pristine NiAl(110), ordered monolayer of the sulfonic acid C12H26O3S (R-SO3H → RSO3* + ½ H2, R = dodecyl), 1-molecule cell, 4.33 molecules/nm² by BEEF-vdW on rev-vdW-DF2 geometries (remark: not checked against measurements) → grafting energy per molecule from the vapour onto the ungrafted surface (favourable when negative) -2.41 eV, bare-substrate work function 4.93 eV
adsorbed O2 on β-Si3N4(0001) terminated with 6.0 Cl plus 6.0 NH per nm², 0.67 intact molecules per nm² by r²SCAN+rVV10 → minimum non-bonding separation of adsorbate O from surface Cl 3.38 Å, largest Δd(O-O) on adsorption 0.001 Å
pristine rutile SnO2(110), Si atom (in C3H9Si; bonded to 3 C, and to O of the surface) of reacted SiMe3Cl (split into C3H9Si (on O) and Cl (on Sn)), areal coverage of 0.78 per square nanometer by PBEsol ΔSCF on r²SCAN+rVV10 geometries (remark: its lab check passed, but had no case like this; other products may be lower) → binding energy Eb of the silicon 2p3/2 level with respect to the vacuum level of the surface without adsorbates (calibrated to one measured line) 106.50 eV
the reaction SiBr3I* → SiBr2I* + Br* on Si-terminated HfSi(210) (axes b < c < a) by RPBE//rev-vdW-DF2 (remark: not checked against measurements; an adsorbate has partly split; a pose with a barely broken bond is lower) → reaction energy E_rxn, non-interacting separate adsorbates -0.96 eV
Ti(N(CH3)2)4 + SiH2Cl2 → Ti(N(CH3)2)3(SiHCl2) + HN(CH3)2 (silylation, gas phase) by transition-state theory with Eckart tunneling on r²SCAN-D4//ωB97X-D3(BJ) (remark: not checked against measurements; part of the path wasn't followed, so the barrier may be higher) → log10 of the high-pressure-limit rate constant (cm³ molecule⁻¹ s⁻¹) at 100 °C -27.3, log10 of the high-pressure-limit rate constant (cm³ molecule⁻¹ s⁻¹) at 200 °C -24.8, log10 of the high-pressure-limit rate constant (cm³ molecule⁻¹ s⁻¹) at 300 °C -23.2, log10 of the high-pressure-limit rate constant (cm³ molecule⁻¹ s⁻¹) at 400 °C -22.0
wurtzite GaN, B_Ga-Fe_Ga pair, lowest formation energy configuration for each q by r²SCAN (remark: not checked against measurements) → (+/0) defect level above the top of the valence band 0.08 eV, pressure coefficient of ε(+1/0) − EV -28 meV/GPa, pressure coefficient of the depth of the (+1/0) charge transition level below the conduction band edge 64 meV/GPa
zinc-blende InAs, bromine atom occupying an arsenic lattice site, charge +2, no free-carrier scattering by HSE06 (partly with r²SCAN force constants) + T-matrix and Boltzmann transport (remark: the same calculation in r2SCAN missed its lab check on dopants that give free carriers; the defect's scattering is probably a little low) → defect concentration nd that lowers κL by 10% at 300 K 6.1e+18 cm^-3, defect concentration nd that lowers κL by 50% at 300 K 1e+20 cm^-3
the aqueous cleavage of the Si-O bond of Si(OH)F2-OSiH3 (a cluster model of SiO2) by H3PO4 with H3O⁺, 3 further explicit waters, etchant at 1 mol/L, its parts already together, associative path by PBE0-D3(BJ)/SMD//B3LYP-D4 (remark: this method missed its lab check) → relative Gibbs energy of the post-reaction complex (25 °C, separated reactants as zero) 39.0 kJ mol⁻¹